Computed values

Formula & Space group & Case & Theory & Remark & Result \\
\hline
InGaZnO$_4$ in the amorphous phase & - & In atom (neighbours O at 2.11, 2.14, 2.17, 2.20 and 2.26 Å; nearest metal In at 3.22 Å; 4.85 Å from the defect) at an O vacancy (charge +1; the missing O was bonded to 2 In, 1 Ga and 1 Zn; nearest metals Ga at 1.7 Å, In at 2.4 Å, Zn at 2.6 Å, In at 2.8 Å and Zn at 3.2 Å) & r2SCAN & a learned potential made the glass; this form is never the stable one in HSE06 & net s spin on the atom (in its PAW sphere) 0.004 electrons; net p spin on the atom (in its PAW sphere) 0.001 electrons; net d spin on the atom (in its PAW sphere) 0.000 electrons \\
α-quartz SiO2 & P3221 & Ge on Si's site next to a vacancy of O, charge +2 & r2SCAN & - & Bader charge of O (one atom 2.3 Å from the defect's centre) -1.62 e; Bader charge of Si (one atom 2.3 Å from the defect's centre) 3.23 e; Bader charge of O (one atom 2.4 Å from the defect's centre) -1.62 e; Bader charge of O (one atom 2.5 Å from the defect's centre) -1.63 e; Bader charge of O (one atom 2.7 Å from the defect's centre) -1.33 e; Bader charge of O (one atom 3.1 Å from the defect's centre) -1.38 e \\
Ru(0001), with a quarter layer of O in hcp hollows (2×2) & - & C atom (in C6H18N3Sn; bonded to 3 H and N; C-N 1.41 Å) of reacted Sn(NMe2)4 (split into C6H18N3Sn (on Ru) and C2H6N (on Ru)), coverage 0.99 per nm² & PBEsol ΔSCF on r2SCAN+rVV10 geometries & its lab check passed, but had no case like this; other products may be lower & core-level C 1s binding energy (from the Fermi level, calibrated to one measured line) 284.99 eV \\